Simulation summary

| formula | system | method | remark | reaction energy with the products still adsorbed, referenced to the separated reactants [eV] | ΔEr for non-interacting reactants going to non-interacting products [eV] |
|---|---|---|---|---|---|
| amorphous HfO2 film surface with an areal OH density of 6.7/nm² | reaction O-H* + GaCl3 → O-GaCl2* + HCl at a full inhibitor layer of (dimethylamino)trimethylsilane (bound by SiMe3(NMe2) + H* → SiC3H9* + C2H7N; 2.5 per nm²), less one molecule per cell,, 1.19 nm² surface unit cell | rev-vdW-DF2//r2SCAN+rVV10 | not checked against measurements; one patch of a glass that a learned potential made | -1.38 | -1.08 |